First-principles data

Within HSE06, the complex formed by lanthanum incorporated on the aluminum sublattice and calcium incorporated on the aluminum sublattice in sapphire (aluminum(III) oxide) (charge 0, spin 1/2, about C1 symmetry, nucleus: La with 10 O at 2.14 to 2.99 Å, part of the defect, 4.09 Å from the atom with the most spin) (remark: the isotropic part lacks core polarization) is found to have a ¹³⁹La isotropic hyperfine coupling constant of 59.0 MHz and an anisotropic HF constant b of ¹³⁹La (defined by A∥ = a + 2b) of 55.3 MHz.
the formation of COOH* and H* from HCOOH* on the Ir(111) slab with EtCp preadsorbed at a surface density of 1.2 nm⁻² (1.61 nm² of surface per periodic cell) was studied in harmonic transition-state theory on RPBE//rev-vdW-DF2 (remark: any barrier to entering the layer is left out), where its log₁₀ of the reaction probability per gas-surface collision at 300 °C, without blocking by the layer equals -12.0.
Within transition-state theory with Eckart tunneling on PW6B95-D3(BJ)//ωB97X-D3(BJ), the bimolecular gas-phase exchange GaH(C<sub>2</sub>H<sub>5</sub>)<sub>2</sub> + SiH<sub>4</sub> → GaH<sub>2</sub>(C<sub>2</sub>H<sub>5</sub>) + SiH<sub>3</sub>CH<sub>2</sub>CH<sub>3</sub> (remark: not checked against measurements) is found to have a log10 of the bimolecular rate constant in cm³/(molecule·s) at 100 °C (high-pressure limit) of -29.0, a log10 of the bimolecular rate constant in cm³/(molecule·s) at 200 °C (high-pressure limit) of -25.9, a log10 of the bimolecular rate constant in cm³/(molecule·s) at 300 °C (high-pressure limit) of -23.8 and a log10 of the bimolecular rate constant in cm³/(molecule·s) at 400 °C (high-pressure limit) of -22.3.
Within r²SCAN+rVV10 on r²SCAN geometries, the recoil ejection of HfF from the surface of hydroxylated m-HfO<sub>2</sub> (-111) with 2.3/nm² terminal OH and 2.3/nm² bridging OH, subsequently modified by replacing OH with F (3.1/nm²) (HfF kicked as a unit along the outward surface normal, shared ligands included, bound by 6 Hf-O and 1 F-Hf bonds, Hf 2.66 Å below the topmost atom, 1.31 nm² supercell, T = 0 K) (remark: not checked against measurements) is found to have a frozen-geometry removal energy E<sub>rem</sub> of neutral HfF of 21.50 eV.
Within r2SCAN, H diffusion along the coincidence interface between Ru (0001) and the N-terminated (111) face of TiN (16:13 supercell match, relative rotation 13.9°, with the strain (0.3% and 0.3%) applied to TiN) (remark: this method missed its lab check; an idealized interface) is found to have a segregation energy referenced to the solute's lowest-energy site in bulk Ru (negative values favor segregation) of 0.03 eV.
the reaction W(CO)3* → W(CO)2* + CO* on W(110) was studied in harmonic transition-state theory on rev-vdW-DF2 (remark: this method missed its lab check on barriers; only an estimate, as no saddle converged), where its log10 k<sub>fwd</sub> (s⁻¹) at 200 °C equals 6.8, its log10 k<sub>fwd</sub> (s⁻¹) at 300 °C equals 7.9, its log10 k<sub>fwd</sub> (s⁻¹) at 400 °C equals 8.7 and its log10 of the reverse rate constant in s⁻¹ at 300 °C, per site at unit coverages equals 6.6.
Within r²SCAN+rVV10, a neutral Mg atom on In's site in clean InP (110) facet (cell cross-section 1.47 nm² parallel to the surface) is found to have a Bader charge of Mg in the topmost layer of 1.58 e, a QTAIM charge of the Mg atom in the second atomic layer of 1.61 e, a net Bader charge on the Mg atom in the third atomic layer of 1.61 e, a Bader charge of the Mg atom in the fourth atomic layer of 1.62 e and a net atomic charge of Mg from Bader analysis, sixth layer of 1.62 e.
Random substitution of ruthenium by manganese in elemental ruthenium (Ru) (space group P6<sub>3</sub>/mmc, no. 194) (c = 12.0/100 per lattice site, FM starting guess) was studied in PBEsol, where its typical spacing from one manganese atom to the closest other manganese atom equals 2.58 Å, its typical interatomic distance from manganese to the closest ruthenium atom equals 2.55 Å and its typical spacing from one ruthenium atom to the closest other ruthenium atom equals 2.59 Å.
The complex formed by an oxygen vacancy defect and lanthanum incorporated on the zirconium sublattice in hafnium zirconate (HfZrO<sub>4</sub>) (space group Pc, no. 7) (O site, 1 Hf + 2 Zr neighbours at a mean 2.11 Å, net moment 0 μB at charge +1 and 1 μB at charge 0) was studied in r2SCAN (remark: such energies were too low in their lab check), where its E<sub>em</sub> for electron capture at q = +1 (vertical, if radiative) equals 0.26 eV and its E<sub>opt</sub> (vertical), electron photoionization to the conduction band from charge 0 equals 2.36 eV.
Within PBEsol, the band of the umbrella of CH3 bonded to N (mixed with the antisymmetric deformation of CH3 bonded to Si; 2 modes per cell) at the reacting site after the step SiMe3(NMe2) → SiMe3* + NMe2* on bare InAs(110) (1.6 nm² cell) (remark: not checked against measurements; the product may have lower forms; rough, from few k-points) is found to have an integrated IR absorption intensity per cell, summed over both in-plane polarisations of 11 km/mol.
The band of the Hf-O stretch of OH bonded to Hf (mixed with the Hf-O stretch of O bonded to Hf and Si; the lower in wavenumber of 2 such; one mode per cell) at the reacting site after the step Hf-O-H* + SiH(NMe2)3 → Hf-O-SiH(NMe2)2* + HNMe2 (earlier: HfCl4 binds at O-H and loses Cl as HCl, then H2O replaces the grafted group's Cl with OH, releasing HCl (three times)) on OH-terminated α-cristobalite SiO<sub>2</sub>(101) with 4.9 single Si-OH groups per nm² (cell covering 1.6 square nanometres) was studied in rev-vdW-DF2 (remark: such values missed their lab check in r2SCAN+rVV10; the product may have lower forms; less sure, as it couples to atoms that were held), where its band position (harmonic approximation) equals 501 cm^-1.
the elementary step CHCHCHC* + O* → CCHCHC* + OH* on Rh(100) was studied in harmonic transition-state theory on r²SCAN+rVV10//rev-vdW-DF2 (remark: the same calculation in rev-vdW-DF2 missed its lab check on barriers), where its log10 of the site-normalized forward rate constant in s⁻¹ at unit coverages, 200 °C equals 3.5, its log10 of the site-normalized forward rate constant in s⁻¹ at unit coverages, 300 °C equals 5.1, its log10 of the site-normalized forward rate constant in s⁻¹ at unit coverages, 400 °C equals 6.3 and its log10 of the reverse rate constant in s⁻¹ at 300 °C, per site at unit coverages equals 1.0.
gaseous Mo(cod)(CO)4 (name: tetracarbonyl(1,5-cyclooctadiene)molybdenum) was studied in G0W0@ωB97X-D3(BJ)//ωB97X-D3(BJ) (remark: not checked against measurements), where its binding energy of occupied level 19 counted down from the HOMO, degenerate levels counted once equals 16.9 eV, its binding energy of occupied level 20 counted down from the HOMO, degenerate levels counted once equals 17.6 eV, its binding energy of occupied level 21 counted down from the HOMO, degenerate levels counted once equals 18.1 eV, its binding energy of occupied level 22 counted down from the HOMO, degenerate levels counted once equals 18.6 eV, its binding energy of occupied level 23 counted down from the HOMO, degenerate levels counted once equals 18.7 eV and its binding energy of occupied level 24 counted down from the HOMO, degenerate levels counted once equals 19.9 eV.
Within PBEsol on r²SCAN geometries, Fe solute in dititanium nitride (Ti<sub>2</sub>N) (space group P4<sub>2</sub>/mnm, no. 136) (chemical potentials bounded by the elemental phases or spontaneous vacancy formation, competing compounds not considered) (remark: not checked against measurements) is found to have an equilibrium interstitial diffusion activation energy Q in the Ti-rich limit, measured from its lowest-energy site of 1.49 eV and an equilibrium interstitial diffusion activation energy Q in the N-rich limit, measured from its lowest-energy site of 3.50 eV.
An O atom (bonded to 2 In and 1 Ga; 2.89 Å from the defect) at an O vacancy with one H 2.6 Å away (charge -1; as H on metal; the missing O was bonded to 3 In; the metals nearest to the vacant site are In at 1.9 Å, In at 2.2 Å, In at 2.3 Å, In at 2.9 Å and Zn at 3.2 Å) in amorphous In-Ga-Zn oxide (In:Ga:Zn = 10:1:1) was studied in HSE06 on r²SCAN geometries (remark: such values missed their lab check; a learned potential made the glass; it may ionize in a larger cell; metals trap two of the electrons, and in HSE06 such forms are almost never as stable as charge +1), where its ¹⁷O quadrupolar coupling constant C_Q equals 3.93 MHz.
Within PBE0-D3(BJ)/SMD//B3LYP-D4, the silicon nitride wet-etch step in which aqueous H<sub>3</sub>O⁺ breaks the Si-N bond of the model cluster Si(OH)<sub>3</sub>-NHSi(NH<sub>2</sub>)<sub>3</sub> by acid hydrolysis (associative pathway, 3 additional explicit waters, etchant concentration 1 mol/L) (remark: this method missed its lab check; the change with temperature is unreliable; ωB97M-V's Si-N barriers are far below those from measured etch rates) is found to have a log₁₀(k<sub>TST</sub>/s⁻¹) per bond (80 °C, [etchant] = 1 M) of 4.2 and a log₁₀(k<sub>TST</sub>/s⁻¹) per bond (160 °C, [etchant] = 1 M) of 5.7.